Calculated properties

wurtzite ZnO(0001) sandwiched between short-circuited Co(0001) electrodes, film of 8 cation planes, hcp Co strained in-plane to the film, abrupt interfaces and a single domain by r2SCAN+rVV10 (remark: not checked against measurements; an electrode reconstructed) -> out-of-plane strain at the film centre with respect to bulk constrained to the same in-plane lattice 0.2 %
wurtzite-phase Zn₀.₆₇Mg₀.₃₃O (0001) layer between two grounded Zr-terminated ZrN (111) contacts, monodomain film with 8 cation planes, chemically ordered with the minority cation in zigzag chains, lattice mismatch taken up by straining the rocksalt ZrN by r2SCAN+rVV10 (remark: not checked against measurements; an interface reacted) -> out-of-plane strain at the film centre with respect to bulk constrained to the same in-plane lattice -0.5 %
a shorted capacitor of tetragonal (P4mm) PbTiO3 (001) between Ru-ended RuAl(001) electrodes, 16 cation planes thick, ending in TiO2 below and PbO above, CsCl-type RuAl strained to fit the film, abrupt single-domain model, polarized away from the top interface by r2SCAN+rVV10 (remark: not checked against measurements; the electrode is strained by up to 8.0%) -> out-of-plane strain at the film centre with respect to bulk constrained to the same in-plane lattice -1.1 %